Calculated properties

In the lab, Ru (P63/mmc) shows a work function of 5.52 eV ((001) face, macroscopic work function). When the (001) face of fcc Ru (9.4 Å film) is calculated with DFT-r2SCAN, the work function is 4.87 eV.

We ran DFT-PBE on the (11-20) face of Al3PAs2 (#156) (8.0 Å film) and found that its surface energy is 0.74 J/m².

We ran DFT-PBE on Al3GaO6 (Cm) and found that its density is 4.083 g/cm³, its mean distance to the nearest neighbour is 1.812 Å, its lattice constant a is 12.10 Å, its lattice constant b is 2.984 Å, its lattice constant c is 5.722 Å and its β of the conventional cell is 103.7 °.

When the (100) face of V2Al5 (#127) (4.5 Å film) is calculated with DFT-PBEsol, the mean distance to the nearest neighbour is 2.582 Å, the distance between the film's outermost nuclei is 4.036 Å and the shortest distance between two atoms is 2.555 Å.

When an atomically thin sheet of WMoSe4 (#51) (2 layers) is calculated with HSE06@PBE, the ionization energy is 5.22 eV.

We ran DFT-PBEsol on a Mn atom occupying a Ta lattice site (MnTa) in Ta2NbC3 (#164) (1 in 8) and found that its density of states within about 0.4 eV of the Fermi level is 0.384 states/eV per atom, its spin polarisation near the Fermi level is 2.50 %, its net spin moment of the cell is 2.101 μB and its largest spin moment on one atom is 2.048 μB.

When an atomically thin sheet of 4Hb-TaSe2 (4 layers) is calculated with DFT (LDA), the density of states within about 0.2 eV of the Fermi level is 0.627 states/eV per atom.

We ran PW91 on the (110) face of LaNiSi (#109) (5.9 Å film) and found that its density of states within about 0.2 eV of the Fermi level is 0.835 states/eV per atom.

We ran LAK on ScInN2 (#59) and found that its theoretical band gap is 2.47 eV.

We ran DFT-PBEsol on a neutral Nb interstitial (Nb_{i}) in NbP (#109) (36-atom cell, P-rich) (remark: doubtful) and found that its formation energy is 6.96 eV.

When the (010) face of CoNiSi2 (#26) (17.5 Å film) is calculated with DFT-r2SCAN, the work function is 4.15 eV.

We ran PBE+D3(BJ) on an Au atom occupying a Mg lattice site (AuMg) (next to 6 Br) in Mg2Br3I (#156) (1 in 8) and found that its lattice constant a is 3.909 Å, its mean distance from the doped site to its 6 nearest neighbours is 2.773 Å and its change in volume per atom is 0.204 %.